According to GGA-PBE, As substituting for Si (site 2 of 5) in CSi5 (P3m1) (1 in 20) has a substitutional energy of 0.2 eV.

According to GGA-PBEsol, a N$_\text{O}$ center in rutile rhodium(IV) oxide (site fraction 1/16) has a substitutional energy of 2.2 eV.

At the AM05 level, an In$_\text{Fe}$ center in cubic Co$_3$NiFe$_8$ (Pm$\bar{3}$m, no. 221) (site fraction 1/16) (remark: doubtful: it includes the strain energy of another functional's geometry) shows a substitutional energy of -0.4 eV.

At the PET-OMAD-S (machine-learned potential) level, a Si$_\text{Ge}$ center in cubic Ta$_6$SnGe (Pm$\bar{3}$, no. 200) (site fraction 1/4) shows a substitutional energy of -0.3 eV.

According to PET-OMat-S+D3(BJ) (machine-learned potential), a Mg$_\text{Na}$ center in cubic NaSrIn$_3$P$_4$ (P$\bar{4}$3m, no. 215) (site fraction 1/4) has a substitutional energy of -1.1 eV.

At the GGA-PBE level, Sn substituting for In (site 2 of 2) in In2GaAlN4 (I-4) (1 in 8) (remark: doubtful: it includes the strain energy of another functional's geometry) shows a substitutional energy of 0.7 eV.

At the GGA-PBEsol level, Zn substituting for Cu (site 1 of 2) in CaCu2SnSe4 (I-4) (1 in 8) shows a substitutional energy of -0.4 eV.

At the PET-MAD-S 1.6 (machine-learned potential) level, an In$_\text{Si}$ center (next to 2 Ge and 2 Si) in tetragonal SiGe (I$\bar{4}$m2, no. 119) (site fraction 1/15) shows a substitutional energy of 0.6 eV.

At the PET-OMat-S (machine-learned potential) level, a Sc$_\text{Hf}$ center in scheelite hafnium germanate (site fraction 1/4) shows a substitutional energy of 2.8 eV.

According to GGA-PBEsol, a Nb$_\text{Zr}$ center in tetragonal ZrTiCoSi$_2$ (I$\bar{4}$m2, no. 119) (site fraction 1/5) has a substitutional energy of 1.5 eV.

At the GGA-PBEsol level, a Rh$_\text{Ir}$ center in rutile-type iridium(IV) oxide (site fraction 1/8) (remark: doubtful) shows a substitutional energy of -0.3 eV.

According to GGA-PBEsol, a Cu$_\text{Au}$ center in monoclinic TiAu$_4$ (C2/m, no. 12) (site fraction 1/24) has a substitutional energy of 0.2 eV.

At the PET-OMat-S (machine-learned potential) level, a Zn$_\text{Ga}$ center (next to 2 As and 2 P) in monoclinic Ga$_2$Al$_2$As$_3$P (Pm, no. 6) (site fraction 1/8) shows a substitutional energy of 0.3 eV.

According to r2SCAN meta-GGA, a Se$_\text{Br}$ center in monoclinic Ru$_2$PS$_2$Br (P2$_1$, no. 4) (site fraction 1/4) has a substitutional energy of -0.1 eV.

At the rev-vdW-DF2 level, N substituting for C (site 1 of 2) in Si3CGe2 (Cm) (1 in 6) (remark: doubtful: it includes the strain energy of another functional's geometry) shows a substitutional energy of -1.4 eV.

At the r2SCAN meta-GGA level, an As$_\text{S}$ center (site 2 of 2) in rhombohedral Cd$_4$S$_3$Se (R$\bar{3}$m, no. 166) (site fraction 1/12) (remark: doubtful: it includes the strain energy of another functional's geometry) shows a substitutional energy of 2.3 eV.

According to BLYP, Sb substituting for Ge (site 2 of 5) in Sn2Si3Ge5 (Cm) (1 in 15) (remark: doubtful: it includes the strain energy of another functional's geometry) has a substitutional energy of 0.3 eV.

At the SevenNet-l3i5 (machine-learned potential) level, P substituting for Ge (site 3 of 5) in Ge5Si3 (Cm) (1 in 20) shows a substitutional energy of 0.0 eV.

According to GGA-PBEsol, Ga substituting for Si in Ge3Si (Pmn21) (1 in 8) has a substitutional energy of 0.1 eV.

According to GGA-PBE, an Al$_\text{C}$ center in orthorhombic LiC (Immm, no. 71) (-1.5% biaxial strain in the (100) plane, 1/16 doping) has a substitutional energy of 3.4 eV.

At the PET-MAD-S 1.6+D3(BJ) (machine-learned potential) level, an As$_\text{Se}$ center (site 2 of 2) in 3R-molybdenum(IV) selenide (site fraction 1/24) shows a substitutional energy of 1.0 eV.

According to PBE+D3(BJ), an O$_\text{F}$ center in sellaite (magnesium difluoride) (site fraction 1/16) (remark: doubtful: it includes the strain energy of another functional's geometry) has a substitutional energy of 3.7 eV.

At the TPSS level, P substituting for B in hexagonal ReB2 (P63/mmc) (1 in 16) (remark: doubtful: it includes the strain energy of another functional's geometry) shows a substitutional energy of 1.5 eV.

According to r2SCAN meta-GGA, B substituting for Al (next to 4 Ag and 8 Al) in Ag3Al4 (I4/mmm) (1 in 20) has a substitutional energy of 1.9 eV.

At the MACE-MPA-0 (machine-learned potential) level, an In$_\text{Zn}$ center in hexagonal Mg$_3$ZnS$_4$ (P$\bar{6}$m2, no. 187) (site fraction 1/4) shows a substitutional energy of 0.7 eV.

At the GGA-PBEsol level, an As$_\text{Ge}$ center in tetragonal ThRu$_2$Ge$_2$ (I4/mmm, no. 139) (site fraction 1/10) shows a substitutional energy of -0.3 eV.

At the GGA-PBEsol level, a Ga$_\text{Ge}$ center in trigonal KAlGeO$_4$ (P31c, no. 159) (site fraction 1/6) shows a substitutional energy of 2.3 eV.

According to r2SCAN+D3(BJ), an As$_\text{Se}$ center in trigonal Sn$_2$S$_3$Se (P3m1, no. 156) (site fraction 1/4) has a substitutional energy of 1.8 eV.

At the DFT-LDA level, a N$_\text{O}$ center (4-fold site) in monoclinic SrNbO$_3$ (C2/m, no. 12) (site fraction 1/18) shows a substitutional energy of 2.5 eV.

At the GGA-PBEsol level, a Ge$_\text{As}$ center (site 1 of 4) in monoclinic Ga$_3$PAs$_2$ (Cm, no. 8) (site fraction 1/8) shows a substitutional energy of 1.1 eV.

At the PBE+D3 level, an In$_\text{Mg}$ center in rhombohedral magnesium silicon nitride (R$\bar{3}$m, no. 166) (site fraction 1/7) shows a substitutional energy of 6.3 eV.

According to GGA-PBEsol, a Ge$_\text{Al}$ center in cubic InAl$_3$As$_4$ (P$\bar{4}$3m, no. 215) (site fraction 1/12) (remark: doubtful: it includes the strain energy of another functional's geometry) has a substitutional energy of 1.7 eV.